Calculated properties

InNb4O5F [P4/mmm] | r2SCAN meta-GGA | volume per atom: 13 Å³/atom